DFT results

Q: What does r2SCAN meta-GGA give for CaBAs (#12)?
A: The shortest As–neighbor distance in the first coordination shell is 2.487 Å and the maximum first-shell bond length around arsenic is 2.713 Å.

Q: What does DFT-LDA give for Ga2In4P3As3 (#8)?
A: The shortest As–neighbor distance in the first coordination shell is 2.451 Å and the maximum first-shell bond length around arsenic is 2.604 Å.

Task: estimate the GGA-PBE result for ordered NbAs0.125P0.875 (#5).
Answer: shortest As–neighbor distance in the first coordination shell 2.574 Å and maximum first-shell bond length around arsenic 2.605 Å

Q: What does GGA-PBEsol give for ScVGaAs (Pmn21) (at 16 GPa) (remark: doubtful)?
A: The shortest As–neighbor distance in the first coordination shell is 2.469 Å.

Task: estimate the GGA-PBEsol result for CoMnAs4 (#10).
Answer: shortest As–neighbor distance in the first coordination shell 2.354 Å and maximum first-shell bond length around arsenic 2.517 Å

Task: estimate the GGA-PBEsol result for In7N2P3As2 (#8).
Answer: shortest As–neighbor distance in the first coordination shell 2.582 Å and maximum first-shell bond length around arsenic 2.638 Å

Task: estimate the DFT-LDA result for ordered ZrAs1.25P0.75 (#6).
Answer: shortest As–neighbor distance in the first coordination shell 2.476 Å and maximum first-shell bond length around arsenic 2.968 Å

Task: estimate the GGA-PBE result for GaIn3P2As2 (#8).
Answer: shortest As–neighbor distance in the first coordination shell 2.519 Å and maximum first-shell bond length around arsenic 2.665 Å

Task: estimate the GGA-PBEsol result for AlBAs2 (Cm).
Answer: shortest As–neighbor distance in the first coordination shell 1.965 Å and maximum first-shell bond length around arsenic 2.596 Å

Q: What does GGA-PBE give for Ga6PAs2Sb3 (#6)?
A: The shortest As–neighbor distance in the first coordination shell is 2.475 Å and the maximum first-shell bond length around arsenic is 2.537 Å.

Q: What does GGA-PBEsol give for In5PAs2Sb2 (#8)?
A: The shortest As–neighbor distance in the first coordination shell is 2.624 Å and the maximum first-shell bond length around arsenic is 2.661 Å.

Task: estimate the r2SCAN meta-GGA result for In6PAs5 (#8).
Answer: shortest As–neighbor distance in the first coordination shell 2.632 Å and maximum first-shell bond length around arsenic 2.650 Å

Q: What does GGA-PBEsol give for ordered GaAs0.75Sb0.25 (#8)?
A: The shortest As–neighbor distance in the first coordination shell is 2.430 Å and the maximum first-shell bond length around arsenic is 2.493 Å.

Q: What does r2SCAN meta-GGA give for GaAl2BAs4 (Cm)?
A: The shortest As–neighbor distance in the first coordination shell is 2.147 Å and the maximum first-shell bond length around arsenic is 2.498 Å.

Task: estimate the GGA-PBEsol result for Al4Ga3P2As5 (#8).
Answer: shortest As–neighbor distance in the first coordination shell 2.442 Å and maximum first-shell bond length around arsenic 2.461 Å